Computed values

Q: What does hybrid DFT (HSE06) give for Ni6Cu4AlGa (space group C2/m) (remark: doubtful: the cell and its end members may not have kept one structure)?
A: The E_mix (ref. Ni3Cu2Ga and Ni3Cu2Al, both P-3m1) is -0.135 meV/atom.